Within BEEF-vdW, Zr2Sn (P63/mmc) (remark: doubtful: it includes the strain energy of another functional's geometry) is found to have a formation enthalpy of -0.44 eV per atom.
zinc pyrophosphate (P2_1/c, no. 14) was studied in MS1 (remark: doubtful: it includes the strain energy of another functional's geometry), where its formation enthalpy equals -2.04 eV per atom. As measured, Zn2P2O7 (C2/c) has a formation enthalpy of -600 kcal/mol (single crystal, 298.15 K).
β-lead dioxide (P4_2/mnm, no. 136) was studied in DFT-r2SCAN, where its formation enthalpy equals -1.00 eV per atom. As measured, it has a formation enthalpy of -277.4 kJ/mol (tetragonal, 298 K).
Zn2Cd3Te5 (Cm, no. 8) was studied in DFT-PBEsol, where its formation enthalpy equals -0.38 eV per atom.